[PBE+D3(BJ)] rhombohedral BiSbTe₃ [R3m, no. 160], 2D sheet, 1 layer: cleaving energy = 0.46 J/m²
[PW91] TaNbC2 [P-6m2], (11-20) surface, 4.5 Å film: density of states within about 0.2 eV of the Fermi energy = 0.640 states/eV per atom
[SevenNet-l3i5 (machine-learned potential)] Ti2AlN [P63/mmc], neutral Ti vacancy, 32-atom cell, from the pure elements: formation energy = 2.92 eV
[GGA-PBE] trigonal C₂Si₉Sn [P3, no. 143]: hole eff. mass (directional harmonic avg.) = 0.328 m_e, mixing enthalpy with respect to P3 SnSi₃ and P3 CSi₃ = -23.32 meV per atom
[GGA-PBE] tetragonal CoFeLa₂Si₂ [P4̄m2, no. 115]: a-axis lattice constant = 4.032 Å, cell parameter along the c axis = 7.400 Å
[r²SCAN] (001)-oriented monoclinic HfO₄Ti surface [P2/c, no. 13], 5.1 Å film (remark: doubtful: it includes the strain energy of another functional's geometry): E_surf = 1.24 J/m²
[GGA-PBE] NaAg2CuI4 [P-42m]: average high-frequency dielectric constant = 4.603
[rev-vdW-DF2] trigonal Ga₃InS₄ [P3m1, no. 156]: calculated widest gap in the density of states around EF = 1.182 eV, calculated HOMO-LUMO gap = 1.182 eV